First-principles data

compound, space group, case, theory, remark, result
Mo4CoGaS8, F-43m, -, PBEsol+DMFT, -, largest lasting magnetic moment of any d shell in the paramagnetic regime 0.799 μB; largest instantaneous d-shell magnetic moment 1.705 μB; quasiparticle mass renormalisation 1.555
TiCrMo2C2N2, P-3m1, -, PBEsol+DMFT, -, largest lasting magnetic moment of any d shell in the paramagnetic regime 0.201 μB; largest instantaneous d-shell magnetic moment 1.899 μB; quasiparticle mass renormalisation 1.205
Fe2Co5Ni, I4/mmm, uniaxially strained by -2% along [001], PBEsol+DMFT, -, largest lasting magnetic moment of any d shell in the paramagnetic regime 1.893 μB; largest instantaneous d-shell magnetic moment 2.407 μB
Mn2Ta2CSi2, I4/mmm, -, PBEsol+DMFT, -, largest lasting magnetic moment of any d shell in the paramagnetic regime 0.678 μB; largest instantaneous d-shell magnetic moment 1.942 μB; quasiparticle mass renormalisation 1.805
MnNi5, Cmmm, -, PBEsol+DMFT, -, largest lasting magnetic moment of any d shell in the paramagnetic regime 3.368 μB; largest instantaneous d-shell magnetic moment 3.566 μB
FePt5Zn4, P4/mmm, -, PBEsol+DMFT, -, largest lasting magnetic moment of any d shell in the paramagnetic regime 2.709 μB; largest instantaneous d-shell magnetic moment 2.877 μB
YRu3AlP, P-6m2, -, PBEsol+DMFT, -, largest lasting magnetic moment of any d shell in the paramagnetic regime 0.188 μB; largest instantaneous d-shell magnetic moment 1.466 μB; quasiparticle mass renormalisation 1.241
B11 TiAu, P4/nmm, -, PBEsol+DMFT, -, largest lasting magnetic moment of any d shell in the paramagnetic regime 0.087 μB; largest instantaneous d-shell magnetic moment 1.658 μB; quasiparticle mass renormalisation 1.153
Nb2Co8NiGa, P3m1, -, PBEsol+DMFT, -, largest lasting magnetic moment of any d shell in the paramagnetic regime 0.653 μB; largest instantaneous d-shell magnetic moment 1.743 μB; quasiparticle mass renormalisation 1.633
Fe6InGe, P4/mmm, +1.5% shear strain between [110] and [001], PBEsol+DMFT, -, largest lasting magnetic moment of any d shell in the paramagnetic regime 1.907 μB; largest instantaneous d-shell magnetic moment 2.369 μB
Sc2MnCuPb4, Amm2, -, PBEsol+DMFT, -, largest lasting magnetic moment of any d shell in the paramagnetic regime 3.326 μB; largest instantaneous d-shell magnetic moment 3.509 μB
NiPt, Amm2, -, PBEsol+DMFT, -, largest lasting magnetic moment of any d shell in the paramagnetic regime 0.453 μB; largest instantaneous d-shell magnetic moment 1.066 μB; quasiparticle mass renormalisation 1.791
Ba2CuO2Cl2, I4/mmm, with the lattice vectors of Sr2CuO2Cl2, PBEsol+DMFT, -, largest lasting magnetic moment of any d shell in the paramagnetic regime 0.791 μB; largest instantaneous d-shell magnetic moment 0.914 μB
AgNiCuAl, Pmmm, -, PBEsol+DMFT, -, largest lasting magnetic moment of any d shell in the paramagnetic regime 0.070 μB; largest instantaneous d-shell magnetic moment 0.953 μB; quasiparticle mass renormalisation 1.208
A15 Cr3Ir, -, at a pressure of 15 GPa, PBEsol+DMFT, -, largest lasting magnetic moment of any d shell in the paramagnetic regime 0.391 μB; largest instantaneous d-shell magnetic moment 2.000 μB; quasiparticle mass renormalisation 1.359
Ba2FePbO6, Fm-3m, -, PBEsol+DMFT, not the ground state, largest lasting magnetic moment of any d shell in the paramagnetic regime 3.494 μB; largest instantaneous d-shell magnetic moment 3.687 μB
FeCo3Pd3, Imm2, at a pressure of 12 GPa, PBEsol+DMFT, -, largest lasting magnetic moment of any d shell in the paramagnetic regime 2.434 μB; largest instantaneous d-shell magnetic moment 2.716 μB
BaLaFeRuO6, P-42c, -, PBEsol+DMFT, -, largest lasting magnetic moment of any d shell in the paramagnetic regime 4.462 μB; largest instantaneous d-shell magnetic moment 4.526 μB
Co2AgSn4, R-3m, -, PBEsol+DMFT, -, largest lasting magnetic moment of any d shell in the paramagnetic regime 0.149 μB; largest instantaneous d-shell magnetic moment 1.347 μB; quasiparticle mass renormalisation 1.266
1T-titanium diselenide, P-3m1, at a pressure of 0.5 GPa, PBEsol+DMFT, -, largest lasting magnetic moment of any d shell in the paramagnetic regime 0.051 μB; largest instantaneous d-shell magnetic moment 1.472 μB; quasiparticle mass renormalisation 1.092
TiVN2, R-3m, -1.2% uniaxial strain along [11-20], PBEsol+DMFT, -, largest lasting magnetic moment of any d shell in the paramagnetic regime 0.713 μB; largest instantaneous d-shell magnetic moment 1.917 μB; quasiparticle mass renormalisation 1.782
IrCoNi2Al4, Pmmm, -, PBEsol+DMFT, -, largest lasting magnetic moment of any d shell in the paramagnetic regime 0.389 μB; largest instantaneous d-shell magnetic moment 1.357 μB; quasiparticle mass renormalisation 1.425
MgCu2TiS4, I-4, -, PBEsol+DMFT, -, largest lasting magnetic moment of any d shell in the paramagnetic regime 0.000 μB; largest instantaneous d-shell magnetic moment 1.475 μB
LaFeIrSi2, F222, ordered F222 structure, PBEsol+DMFT, -, largest lasting magnetic moment of any d shell in the paramagnetic regime 0.223 μB; largest instantaneous d-shell magnetic moment 1.707 μB; quasiparticle mass renormalisation 1.196